First-principles data

We ran HSE06 on CsKNa2C4 (Pmm2) (remark: doubtful: it includes the strain energy of another functional's geometry) and found that its energy of mixing from KNaC2 and CsNaC2 in the Pmmn structure is 15.87 meV/atom.